Crystal	Space group	Case	Functional	Remark	Result
cubic Y2O3	Ia-3	Sc incorporated on the Y sublattice (Sc_Y), charge +1, spin 1/2, on the Y site with 6 O at a mean 2.28 Å, about C1 symmetry, nucleus: Y with 6 O at 2.16 to 2.64 Å, 2.64 Å from the atom with the most spin	HSE06	the isotropic part lacks core polarization	isotropic ⁸⁹Y hyperfine coupling a 9.10 MHz; axial ⁸⁹Y hyperfine coupling b (A∥ = a + 2b) -1.74 MHz
wurtzite AlN	P63mc	Li on Al's site next to S on N's site, charge 0, spin 1/2, about Cs symmetry, nucleus: Al with 4 N at 1.89 to 1.90 Å, 1.89 Å from the atom with the most spin	HSE06	the isotropic part lacks core polarization	isotropic ²⁷Al hyperfine coupling a -25.8 MHz; axial ²⁷Al hyperfine coupling b (A∥ = a + 2b) 0.69 MHz
O vacancy with added H near the HfO2/Si(001) interface	-	in amorphous HfO2, 6.5 Å from interface 1, where the upper (001) face of Si meets HfO2	HISS	one site in one model; a lower structure may be missing; the passivant doesn't stay bonded at the defect; its depth differs with its charge; not checked against measurements	binding energy (positive if bound) relative to a free H atom (charge +2 before and after) 1.86 eV
CO on an a-Ta2O5 surface with an OH density of 4.7 nm⁻²	-	molecular adsorption, coverage 0.79 nm⁻²	HSE06-D3//r2SCAN+rVV10	not checked against measurements; one small patch, and a learned potential made the glass; the surface is metastable, as it has a lower form	adsorption energy (negative if bound) -0.40 eV
HfSiO4	I41/amd	Ti–vacancy defect pair (Ti_Hf–V_O), Q = +1, S = 1/2, point group ~Cs	HSE06	-	net spin on all the Hf atoms 0.01 electrons; net spin on all the O atoms 0.07 electrons; net spin on all the Si atoms 0.00 electrons; net spin on all the Ti atoms 0.92 electrons
monoclinic (P21/c) HfO2 with La on 3.12% of the cation sites and P on 3.12% of the cation sites	-	stress-free, one quasi-random Hf30LaPO64 cell	r2SCAN+rVV10	-	mean Born effective charge of La 4.25 e; mean Born effective charge of Hf 5.11 e; mean Born effective charge of P 3.91 e; mean Born effective charge of O -2.52 e
2H-MoS2	P63/mmc	C–Re defect pair (C_S–Re_Mo), 2H polytype, lattice fixed to experiment, defect charge 0, point group Cs	r2SCAN	-	bond length C-Re (at the defect) 2.025 Å; net spin moment 1 μB
HF-induced Hf–N bond rupture in the oxidized hafnium nitride surface model Hf(OH)3-NH2 under aqueous conditions	-	extra explicit waters: 3, etchant: 1 M, path: new group binds to the metal first	r2SCAN-D4/SMD//B3LYP-D4	this method missed its lab check; includes the metal's uptake of water; the metal may hold too few waters	Gibbs energy of the reactant complex relative to the separated reactants (25 °C) -129.2 kJ/mol; Gibbs energy of the first transition state relative to the separated reactants (Hf-F forms, 25 °C) -89.8 kJ/mol; Gibbs energy of the intermediate relative to the separated reactants (with the bond whole and a new group other than water on the metal, 25 °C) -164.5 kJ/mol; Gibbs energy of the second transition state relative to the separated reactants (Hf-N breaks, 25 °C) -113.6 kJ/mol; Gibbs energy of the product complex relative to the separated reactants (25 °C) -160.6 kJ/mol
ZnO (P63mc) with La on 1.39% of the Zn sites (5.9×10²⁰ cm⁻³)	-	periodic array of neutral dopants, at the undoped r2SCAN lattice, no spin-orbit coupling	TASK on r2SCAN geometries	not checked against measurements	shift of the valence band edge on doping (aligned at the host's cores) -0.004 eV; spectral weight kept by the valence band edge 95 %; share of the valence band edge on La 0.0 %; shift of the conduction band edge on doping (aligned at the host's cores) 0.006 eV; spectral weight kept by the conduction band edge 97 %; share of the conduction band edge on La 0.6 %
amorphous oxide of In and Zn in the atomic ratio 5:1	-	Zn atom (bonded to 4 O; 2.25 Å from the defect) at interstitial H (charge -1; as H on metal; nearest metals In at 1.8 Å, In at 1.9 Å, Zn at 2.2 Å, Zn at 3.5 Å and In at 3.5 Å)	HSE06 on r2SCAN geometries	such values missed their lab check; a learned potential made the glass; usually not the lowest form at this charge	quadrupole coupling C_Q of ⁶⁷Zn 21.7 MHz
gas-phase ligand exchange between GaF3 and In(CH3)3 to form Ga(CH3)F2 and In(CH3)2F	-	-	r2SCAN-D4//ωB97X-D3(BJ)	not checked against measurements	reaction enthalpy at 298 K -66.8 kJ/mol
Mg on Ga's site with added H near the interface of Si3N4 on the polar faces of GaN	-	distance from interface 1 3.2 Å, within GaN, (0001) Ga-face in contact with Si3N4	HSE06	one site in one model; shallow levels aren't counted; its depth differs with its charge	stable charge across the gap of GaN 0.00 e